Cd2SnPbPAs3 (#1) | DFT (LDA) (remark: doubtful: it includes the strain energy of another functional's geometry) | formation energy from the elements 0.01 eV/atom
Ca2ZnNAs (#123), P-for-As substitution, 25% P substitution | hybrid DFT (HSE06) | DOS near E_F (about ±0.4 eV) 0.056 states/eV per atom
TiVWMn(110) surface (#216), 4.2 Å slab | DFT-PBEsol | vacuum work function 4.50 eV
TiNbAlC (P-3m1), Hf substituting for Ti, 1 in 8 | DFT-PBEsol (remark: doubtful) | ΔE_sub 0.16 eV
antiperovskite Ca3SnO, P-for-Sn substitution, substituted fraction x = 1/8 | hybrid DFT (HSE06) | calculated width of the largest electronic gap close to E_F 0.217 eV | largest local spin magnetic moment μ_spin 0.015 μB
MgHg2Zn3Te6 (P3m1), neutral Te vacancy (site 5 of 6), 48-atom cell, from the pure elements | DFT (r2SCAN) | energy of formation 1.94 eV
In5Ga3As8 (Pm) | r²SCAN50 | calculated width of the largest electronic gap close to E_F 2.633 eV | calculated E_gap (HOMO-LUMO) 2.633 eV
PbZrO3 (P21/c), neutral O interstitial, 40-atom cell, from the pure elements | hybrid DFT (HSE06) | energy of formation 1.28 eV
Mg2BiPO6 (Cmcm) | hybrid DFT (HSE06) | formation energy from the elements -2.42 eV/atom
CoNi2 (#71) | DFT-PBEsol (remark: without LO-TO splitting) | maximum zone-center phonon frequency (no LO-TO splitting) 279 cm^-1
SrMgZn2Ge2(11-20) surface (#164), 4.3 Å slab | DFT (r2SCAN) | DOS near E_F (about ±0.2 eV) 0.147 states/eV per atom
Sr2Ca2MgCdP4 (Cm) | DFT-PBEsol | incompressibility 49 GPa
Pb3Sn2Se2Te3 (C2/m) | MVS | calculated E_g^dir 0.490 eV
Rb2K2CdP2(11-20) surface (#166), 14.5 Å slab | r²SCAN+D3(BJ) | calculated energy gap 0.75 eV
Ta2Nb3Mo (Amm2) | PET-OMAD-S (machine-learned potential) | Hill-averaged shear modulus G_H 31.11 GPa | Young's modulus (Voigt–Reuss–Hill average) 87.98 GPa | highest phonon frequency at q = 0 for the cell used in the calculation 216.6 cm^-1 | mixing energy relative to Nb5Mo and Ta5Mo in the Cmmm structure 4.656 meV/atom | ν_VRH 0.414 | polycrystalline longitudinal elastic wave velocity v_l 4.223 km s⁻¹
Ta2Sn3Se10 (#2) | BEEF-vdW | DOS near E_F (about ±0.4 eV) 0.265 states/eV per atom
CaY2Au3 (#123) | DFT (r2SCAN) | unit-cell parameter a 3.590 Å | c lattice constant 10.84 Å
Cd2ZnSe3(11-20) surface (#156), 10.5 Å slab | TASK | EA 3.35 eV
Cs2BaThS4 (#10), neutral Cs vacancy (site 1 of 2), 32-atom cell, μ_i = μ_i(pure element) | DFT (r2SCAN) | energy of formation 3.44 eV
ScHf3N4 (Pm-3m), neutral Hf vacancy, 32-atom cell, from the pure elements | DFT (r2SCAN) (remark: doubtful) | energy of formation 2.50 eV
Mg5PdAg4 (#123) | SOGGA | DOS near E_F (about ±0.2 eV) 0.316 states/eV per atom
YOCl (R-3m), Te substituting for Cl, 1 in 8 | DD-RSH-CAM (remark: doubtful: differences from other cells or methods may come from unequal k-meshes, smearings or other settings) | largest local spin magnetic moment μ_spin 0.638 μB
BaIr2GaSn (#129), neutral Sn on the Ir site (4-fold site), 30-atom cell, μ_i = μ_i(pure element) | r²SCAN+SOC (remark: doubtful: it includes the strain energy of another functional's geometry) | energy of formation 1.13 eV
ScPdSi, (11-20) surface slab, ca. 11 Å thick, in the ordered crystal's own setting, outermost Pd sites occupied by Ni | HSEsol | calculated energy gap 0.00 eV